Computed values

Within PBE, Mo2N3Zr (#182) (+2.4% equibiaxial strain in (11-20), other strain components zero) is found to have a near-Fermi-level density of states (DOS, window half-width ≈ 0.4 eV) of 0.415 states/eV per atom. Mo2N3V (#187) ((11-20)-plane biaxial strain: +2.4%) was studied in LDA, where its near-Fermi-level density of states (DOS, window half-width ≈ 0.4 eV) equals 0.507 states/eV per atom. MoN2Zr (#51) was studied in r²SCAN, where its near-Fermi-level density of states (DOS, window half-width ≈ 0.4 eV) equals 0.318 states/eV per atom. Within PBE, MoP3TaW (#187) (ordered P-6m2 structure with 14% unlike-atom pairs) is found to have a near-Fermi-level density of states (DOS, window half-width ≈ 0.4 eV) of 0.407 states/eV per atom.